First-principles data

When C at the N position (next to 3 Mg, 1 Ti and 2 Zr) in Mg2ZrTiN4 in P2/m, monoclinic (1 of 16 replaced) is calculated with AM05 (remark: doubtful: it includes the strain energy of another functional's geometry), the substitution energy E_sub is 4.31 eV.
We ran r2SCAN on Co at the Pt position in Fe3PtNi4 in I4/mmm, tetragonal (1 of 4 replaced) and found that its substitution energy E_sub is 0.34 eV.
We ran HSE06 on C substituting for O (site 1 of 2) in ZnTa2O6 in P42/mnm (1 in 24) and found that its substitution energy E_sub is 8.57 eV.
When Ga substituting for Al in Sc3CoAl3Sn2 in P31m (1 in 9) is calculated with PBEsol, the substitution energy E_sub is 0.06 eV.
When S at the N position in LaIr2B2N in I4/mmm, tetragonal (1 of 5 replaced) is calculated with r²SCAN+D3(BJ)+SOC, the substitution energy E_sub is 0.73 eV.
We ran r²SCAN+SOC on C at the P position (next to 6 Ti) in HfTi3As2P2 in P3m1, trigonal (1 of 8 replaced) and found that its substitution energy E_sub is 1.38 eV.
We ran LDA on Bi at the Ti position (site 2 of 2) in Zr4Ti3N7 in P-1, triclinic (1 of 6 replaced) (remark: doubtful: it includes the strain energy of another functional's geometry) and found that its substitution energy E_sub is 8.55 eV.
When P substituting for O in Ba3SiO in Imma (1 in 6) is calculated with PBEsol, the substitution energy E_sub is 4.55 eV.
When S substituting for Se in Ni3In2Se2 in R-3m (1 in 8) is calculated with vdW-DF-C09 (remark: doubtful: it includes the strain energy of another functional's geometry), the substitution energy E_sub is -0.80 eV.
When Ru at the Rh position (next to 12 Rh) in TaRh7 in Fm-3m, cubic (1 of 28 replaced) is calculated with PET-OMat-S (machine-learned potential), the substitution energy E_sub is -0.01 eV.
We ran r2SCAN on Bi at the Se position (next to 1 Ba, 3 Sn and 2 Sr) in BaSrSn2Se4 in P2/m, monoclinic (1 of 16 replaced) (remark: doubtful: it includes the strain energy of another functional's geometry) and found that its substitution energy E_sub is 2.48 eV.
When Lu at the Sc position (site 1 of 2) in cubic scandium sesquioxide (1 of 16 replaced) is calculated with r²SCAN+D3(BJ)-ATM, the substitution energy E_sub is 0.19 eV.